Computed values

We ran optB88-vdW on UMo4C4 (I4/m) and found that its near-Fermi-level density of states (DOS, window half-width ≈ 0.2 eV) is 0.809 states/eV per atom.

We ran HSE06 on Ba2SrAlO (P4/mmm) and found that its near-Fermi-level density of states (DOS, window half-width ≈ 0.2 eV) is 0.528 states/eV per atom, its shear modulus (VRH average) is 21.81 GPa, its E_VRH is 54.12 GPa, its C11 is 57.03 GPa, its C12 is 11.42 GPa and its C13 is 30.00 GPa.

When CrIn₂Ir₂NiTi₂ (P4̄m2) is calculated with LDA, the near-Fermi-level density of states (DOS, window half-width ≈ 0.2 eV) is 0.598 states/eV per atom, the spin polarization ratio near the Fermi energy is -33.05 %, the shear modulus (VRH average) is 61.81 GPa, the E_VRH is 168.8 GPa, the C11 is 319.3 GPa and the C12 is 115.9 GPa.

When AlIr₅ (P4/mmm) is calculated with HSE06, the near-Fermi-level density of states (DOS, window half-width ≈ 0.2 eV) is 0.450 states/eV per atom.

When CuSbSn (P3m1) is calculated with PBEsol, the near-Fermi-level density of states (DOS, window half-width ≈ 0.2 eV) is 0.415 states/eV per atom and the average Fermi velocity is 10.45 10⁵ m/s.

We ran PBEsol+D3 on Al₃Cu₂ (P3̄m1) (-1.6% biaxial strain in the (10-10) plane) and found that its near-Fermi-level density of states (DOS, window half-width ≈ 0.2 eV) is 0.248 states/eV per atom.

We ran r2SCAN on Ni3CuAl4 (Pmmm) and found that its near-Fermi-level density of states (DOS, window half-width ≈ 0.2 eV) is 0.323 states/eV per atom.

We ran r2SCAN on MnRh₃Sc₂ (P3̄m1) and found that its near-Fermi-level density of states (DOS, window half-width ≈ 0.2 eV) is 0.268 states/eV per atom, its spin polarization ratio near the Fermi energy is 3.81 % and its maximum local spin moment is 4.036 μB.

When FePtRh (I4mm) (+1.2% shear strain between [001] and [100]) is calculated with PBEsol (remark: not the ground state), the near-Fermi-level density of states (DOS, window half-width ≈ 0.2 eV) is 1.325 states/eV per atom, the average Fermi velocity is 3.396 10⁵ m/s, the spin polarization ratio near the Fermi energy is 25.88 %, the maximum local spin moment is 2.601 μB, the ΔE vs. the undeformed cell is 0.827 meV atom⁻¹ and the shear stress component is 1.667 GPa.

We ran vdW-DF-C09 on TiPt2Se4Te2 (Cm) and found that its near-Fermi-level density of states (DOS, window half-width ≈ 0.2 eV) is 0.289 states/eV per atom.

We ran PBEsol on C₄Nb₂TaTi (P2/m) (+3.6% shear strain between [100] and [010]) and found that its near-Fermi-level density of states (DOS, window half-width ≈ 0.2 eV) is 0.337 states/eV per atom, its ΔE vs. the undeformed cell is 9.386 meV atom⁻¹ and its shear stress component is 7.890 GPa.

When S₂Se₂SnTi (Cm) (-1.6% uniaxial strain along [010]) is calculated with r2SCAN+D3(BJ), the near-Fermi-level density of states (DOS, window half-width ≈ 0.2 eV) is 0.183 states/eV per atom, the ΔE vs. the undeformed cell is 1.603 meV atom⁻¹ and the axial stress under uniaxial loading (tensile positive) is -1.496 GPa.

We ran PBEsol on Co₂Ni (Fd3̄m) (on the lattice of RhCo2) and found that its near-Fermi-level density of states (DOS, window half-width ≈ 0.2 eV) is 1.528 states/eV per atom, its spin polarization ratio near the Fermi energy is -79.63 %, its shear modulus (VRH average) is 66.06 GPa, its E_VRH is 173.4 GPa, its C11 is 224.7 GPa and its C12 is 119.2 GPa.

We ran MS2 on CdSnS (P3m1) and found that its near-Fermi-level density of states (DOS, window half-width ≈ 0.2 eV) is 0.332 states/eV per atom and its average Fermi velocity is 7.825 10⁵ m/s.

When Fe₅Pd₃Pt₂ (P2/m) is calculated with PBEsol, the near-Fermi-level density of states (DOS, window half-width ≈ 0.2 eV) is 0.642 states/eV per atom, the spin polarization ratio near the Fermi energy is -43.46 % and the maximum local spin moment is 2.941 μB.

We ran rMS-RPBEl on Mo3Pt3Co2 (Pmm2) (+4.5% shear strain between [001] and [100]) and found that its near-Fermi-level density of states (DOS, window half-width ≈ 0.2 eV) is 0.807 states/eV per atom, its spin polarization ratio near the Fermi energy is -15.71 % and its maximum local spin moment is 1.706 μB.

When Ir₂Ta₃Ti₃ (R32) is calculated with OFR2, the near-Fermi-level density of states (DOS, window half-width ≈ 0.2 eV) is 0.726 states/eV per atom.

When Mn5CoNi (R3m) (+2% biaxial strain in the (0001) plane) is calculated with r2SCAN+rVV10, the near-Fermi-level density of states (DOS, window half-width ≈ 0.2 eV) is 1.370 states/eV per atom, the ΔE vs. the undeformed cell is 15.61 meV atom⁻¹ and the avg. in-plane stress (+ = tension) is 11.59 GPa.

We ran r2SCAN on Sc5AsBi4 (Immm) and found that its near-Fermi-level density of states (DOS, window half-width ≈ 0.2 eV) is 0.167 states/eV per atom.

We ran TPSS on CaCuTe₂ (P4/mmm) and found that its near-Fermi-level density of states (DOS, window half-width ≈ 0.2 eV) is 0.587 states/eV per atom and its average Fermi velocity is 4.453 10⁵ m/s.

We ran PBEsol on YTi2Ge4 (Immm) and found that its near-Fermi-level density of states (DOS, window half-width ≈ 0.2 eV) is 0.585 states/eV per atom.

When In₄SSe₃Te₂ (R3m) is calculated with vdW-DF-cx, the near-Fermi-level density of states (DOS, window half-width ≈ 0.2 eV) is 0.210 states/eV per atom.

We ran WC on Co₃CuNb₂ (R3̄m) (+1% biaxial strain in the (10-10) plane) and found that its near-Fermi-level density of states (DOS, window half-width ≈ 0.2 eV) is 1.403 states/eV per atom.

When BaSrCuP2 (Cmc21) is calculated with r2SCAN, the near-Fermi-level density of states (DOS, window half-width ≈ 0.2 eV) is 0.572 states/eV per atom.

When AlFeOsTi (F4̄3m) (+2.4% biaxial strain in the (001) plane) is calculated with LDA, the near-Fermi-level density of states (DOS, window half-width ≈ 0.2 eV) is 0.910 states/eV per atom, the average Fermi velocity is 2.672 10⁵ m/s, the spin polarization ratio near the Fermi energy is -34.07 %, the maximum local spin moment is 0.639 μB, the E_MAE (easy axis > 0) is -0.150 meV atom⁻¹ and the MAE per unit volume (positive for easy-axis anisotropy) is -1.843 MJ/m³.

We ran optB88-vdW on Ca2Ni3As (R-3m) (+3.6% shear strain between [0001] and [11-20]) and found that its near-Fermi-level density of states (DOS, window half-width ≈ 0.2 eV) is 0.567 states/eV per atom.

We ran PBEsol on Co₄Ga₃Mn (Pmmm) and found that its near-Fermi-level density of states (DOS, window half-width ≈ 0.2 eV) is 0.553 states/eV per atom, its spin polarization ratio near the Fermi energy is 43.56 % and its maximum local spin moment is 2.822 μB.

When Pd₅Si (Cmmm) is calculated with r2SCAN, the near-Fermi-level density of states (DOS, window half-width ≈ 0.2 eV) is 0.511 states/eV per atom.

We ran r2SCAN-L on Cu₃GePd₄ (I4/mmm) and found that its near-Fermi-level density of states (DOS, window half-width ≈ 0.2 eV) is 0.323 states/eV per atom.

When Co₈W (I4/mmm) is calculated with r2SCAN, the near-Fermi-level density of states (DOS, window half-width ≈ 0.2 eV) is 1.020 states/eV per atom, the spin polarization ratio near the Fermi energy is -32.25 %, the shear modulus (VRH average) is 91.20 GPa, the E_VRH is 232.1 GPa, the C11 is 352.8 GPa and the C12 is 50.13 GPa.

When FeMnNi₅Pt (Amm2) (on the lattice of MnFeCoNi5) is calculated with PBEsol, the near-Fermi-level density of states (DOS, window half-width ≈ 0.2 eV) is 0.778 states/eV per atom, the spin polarization ratio near the Fermi energy is -18.25 %, the shear modulus (VRH average) is 131.3 GPa, the E_VRH is 343.6 GPa, the maximum local spin moment is 3.074 μB and the Poisson's ratio (Voigt–Reuss–Hill average) is 0.308.

We ran PBEsol on Zr3Ti3Sn2Ge (P-62m) and found that its near-Fermi-level density of states (DOS, window half-width ≈ 0.2 eV) is 0.529 states/eV per atom, its shear modulus (VRH average) is 67.74 GPa, its E_VRH is 172.3 GPa, its C11 is 217.8 GPa, its C12 is 76.31 GPa and its C13 is 97.60 GPa.